First-principles data

We ran PBE0-D3(BJ) on gaseous Be(OH)2 and found that its μ is 1.63 D, its energy of the highest occupied molecular orbital is -9.04 eV, its calculated E_gap (HOMO-LUMO) is 8.43 eV, its ZPE is 73.3 kJ mol⁻¹, its S°_298 is 266 J/(mol K) and its harmonic wavenumber of the strongest infrared band is 550 cm⁻¹. We ran ωB97M-V without VV10//ωB97X-D3(BJ) on gaseous Ir(acac)(CO)2 (name: (acetylacetonato)dicarbonyliridium) (remark: not checked against measurements) and found that its average static electronic dipole polarizability is 20.7 Å3. We ran r²SCAN on hydrogen at an interstitial site complexed with an aluminum substitutional on hafnium (H_i–Al_Hf) in HZO (Pc, no. 7) (an ordered alloy, in its lowest form at each charge) (remark: not checked against measurements) and found that its lowest of the three principal elastic dipole components, charge -2, Fermi level pinned to the VBM (positive = lattice dilation) is -2.9 eV, its intermediate principal value of the elastic dipole tensor (positive = expansive) for charge state -2, Fermi level at the VBM is -0.7 eV and its maximum eigenvalue of the elastic dipole tensor P_ij for q = -2 and E_F = E_VBM (positive = expansive) is 10.8 eV. When substitutional Sb at the Ti site 4.7 Å below the Si-terminated C54-TiSi2(111) surface (axes a < b < c) is calculated with BEEF-vdW on rescaled rev-vdW-DF2 geometries (remark: the same calculation in rev-vdW-DF2 missed its lab check on pure metals; the clean surface is partly reconstructed), the Sb-on-Ti defect formation energy E_f (chemical potentials: gas-phase SbH3 − 3/2 H2 for Sb, elemental solid for Ti) is 3.82 eV. When an interstitial H2 molecule in amorphous InGaZnO4 (cooled at 270 K/ps) (mean over sites beside voids) is calculated with DD-PBE0 + transition-state theory with r²SCAN prefactors (remark: a learned potential made the glass; not checked against measurements), the log₁₀(k/s⁻¹), H2 to M–H + hydroxyl via the lowest barrier, charge state 0, 100 °C is 6.1, the log₁₀(k/s⁻¹), H2 to M–H + hydroxyl via the lowest barrier, charge state 0, 250 °C is 7.7 and the log₁₀(k/s⁻¹), H2 to M–H + hydroxyl via the lowest barrier, charge state 0, 400 °C is 8.6. When the reaction SiH3CH3(g) → SiH2CH3* + H* (dissociative adsorption) at two neighbouring rebonded atoms at a step's foot (bare Si and bare Si) on clean Si(001)-2x1, rebonded SB-stepped (4.73 nm² cell) is calculated with HSE06-D3(BJ)//r²SCAN+rVV10 (remark: not checked against measurements; other bonds change too; the steps were kept buckled, though a level form with spins is lower in some methods), the binding energy before reaction (negative if bound) is -0.84 eV. When an isolated Ru adatom on Cu(111) with 25% Au in the top layer is calculated with transition-state theory on PBEsol with r²SCAN+rVV10's prefactor (remark: not checked against measurements; the added element's arrangement is assumed), the hop frequency per pathway in the easiest direction at 25 °C is 2e+07 s⁻¹, the hop frequency per pathway in the easiest direction at 100 °C is 2.2e+08 s⁻¹, the hop frequency per pathway in the easiest direction at 250 °C is 3.3e+09 s⁻¹ and the hop frequency per pathway in the easiest direction at 400 °C is 1.5e+10 s⁻¹. When an O atom (bonded to 3 Ga; to 1 In and 2 Ga without the defect; 3.14 Å from the defect) at interstitial H (charge -1; as a hydroxyl; nearest metals Ga at 2.4 Å, In at 2.7 Å, In at 2.8 Å, In at 2.8 Å and In at 3.2 Å) in indium gallium oxide (amorphous, 2 In per 1 Ga) is calculated with LAK on r²SCAN geometries (remark: such values missed their lab check; a learned potential made the glass; it may ionize in a larger cell; metals trap two of the electrons, and in HSE06 such forms are almost never as stable as charge +1), the ¹⁷O quadrupolar coupling constant C_Q is 4.95 MHz. When an O atom (bonded to 4 In; 3.47 Å from the defect) at an O vacancy (charge +2; the missing O was bonded to 2 In and 2 Zn; nearest metals In at 2.0 Å, Zn at 2.3 Å, Zn at 2.3 Å, In at 3.0 Å and Zn at 3.4 Å) in amorphous In-Ga-Zn oxide (In:Ga:Zn = 3:1:1) is calculated with LAK on r²SCAN geometries (remark: such values missed their lab check; a learned potential made the glass; includes a lasting rearrangement of the glass), the ¹⁷O quadrupolar coupling constant C_Q is -2.61 MHz. When the aqueous cleavage of the Si-Ge bond of Si(GeH3)(OH)2-GeH3 (a cluster model of SiGe) by HF2⁻ with NH4⁺ (3 further explicit waters, etchant at 1 mol/L, its parts already together, associative path) is calculated with ωB97M-V/SMD//B3LYP-D4 (remark: this method missed its lab check), the electronic energy of the reactant complex relative to the isolated reactants is -47.9 kJ mol⁻¹, the ΔE_elec of TS1 (Si-F formation) vs. separated reactants is -25.2 kJ mol⁻¹, the electronic energy change from the separated reactants to the first intermediate (adduct) is -31.1 kJ mol⁻¹, the electronic energy of the second saddle point (Si-Ge breaking) relative to the separated-reactant asymptote is -20.9 kJ mol⁻¹, the ΔE_elec of INT2 (bond broken, new group on the center) vs. separated reactants is -35.3 kJ mol⁻¹ and the E(TS3) − E(separated reactants) for the step with 3 H transfers is -13.7 kJ mol⁻¹. We ran r²SCAN+rVV10 on P21/c-phase HfO2 with 12.5% of the cation sites taken by Al and 6.25% of the anion sites taken by F (stress-free, one quasi-random Hf28Al4O60F4 cell) and found that its average clamped static dielectric constant is 16.8, its minimum principal value of the static relative permittivity tensor at fixed strain is 14.1, its intermediate principal clamped static permittivity ε^S is 17.3 and its ε_max^S (static, largest principal value) is 19.0. We ran r²SCAN on a nitrogen substitutional on oxygen (NO) in m-hafnium oxide (on the O site with 3 Hf neighbours at a mean 2.08 Å, net spin 1 μB at charge +6 and 0 μB at charge +5, in a metastable form at charge +5) (remark: it has rearranged away from the named sites; an unsure charge correction; one charge would lose its carrier to a band; from an extrapolated curve; such values missed their lab check) and found that its E(q = +6, R_eq of q = +5) − E(q = +6, R_eq of q = +6) is 1.46 eV and its Huang–Rhys factor in charge state +6, starting from the geometry of charge state +5 is 47. When the etch step (*Ge)(*Si)SiCl2 → the surface without it + SiCl2(g) (SiCl2 leaving; once the site has reacted with 1 Cl2) on (100)-(2×1) Si0.5Ge0.5 with one Cl on each dimer atom (1.22 nm² cell) is calculated with r²SCAN+rVV10 (remark: not checked against measurements; includes the strain of a crowded layer; one random arrangement of the alloy), the reaction energy with the products still adsorbed is 1.66 eV. We ran rev-vdW-DF2//r²SCAN+rVV10 on (benzene)(1,3-cyclohexadiene)ruthenium adsorbed on amorphous Si3N4 with 4.3 NH2 and 4.3 NH per nm² (coverage 0.86 per nm², intact) (remark: not checked against measurements; one small patch, and a learned potential made the glass; the surface is metastable, as it has a lower form) and found that its ΔE_ads (negative means binding) is -0.79 eV. When an N vacancy in a stack of amorphous HfO2 between TiN(001) electrodes with 5.2 more O per nm² (4.3 Å inside the electrode from interface 1, at a site bonded to 6 Ti, 8.6×10¹³ per cm²) is calculated with GGA-PBEsol (remark: one site in one model; includes another atom's leaving its site; includes a wider rearrangement of the stack; not checked against measurements), the E_form (E_F = electrode Fermi level, μ referenced to molecular N2) is 2.24 eV. When one Mn atom on free-standing pristine monolayer 1T-PtSe2 is calculated with RPBE on r²SCAN+rVV10 geometries (remark: not checked against measurements; may not be converged; a trap on the path costs more to leave; assumes that the spin changes freely), the penetration barrier through the sheet from the landing site is 0.76 eV.